Crystal & System & Method & Mean Mg–OAr bond length [Å] & Average Mg–OH bond length [Å] & Mean Mg–O(H2O) bond length [Å] & H-bond count with outer waters (solute as donor) & Number of HOH···solute hydrogen bonds from the outer waters \\
\hline
[Mg(C6H4O2)(OH)(H2O)2]⁻(aq) & trigonal bipyramidal, singlet, ligand bound by 2 phenolic O; ligand, in any protonation state: catecholate & B3LYP-D4/C-PCM with 12 explicit outer waters & 2.036 & 1.981 & 2.082 & 5 & 7 \\